When a neutral Sn-on-Pt antisite in NiAs-type PtSn in P63/mmc (32-atom cell, Sn-rich) is calculated with PBE, the E_form is 0.99 eV.
When B2 ScRu in Pm-3m is calculated with r²SCAN, the density of states N(E) averaged over approximately EF ± 0.2 eV is 0.839 states/eV per atom and the avg. Fermi velocity vF is 5.582 10⁵ m/s.